DFT results

Task: estimate the r2SCAN+rVV10 result for GaNb2Te4 (space group C2/m).
Answer: imaginary part of the interband dielectric function at 0.5 eV 35, imaginary part of the interband dielectric function at 0.75 eV 18, imaginary part of the interband dielectric function at 1 eV 11, imaginary part of the interband dielectric function at 1.25 eV 9.9, imaginary part of the interband dielectric function at 1.5 eV 7.0 and imaginary part of the interband dielectric function at 2 eV 10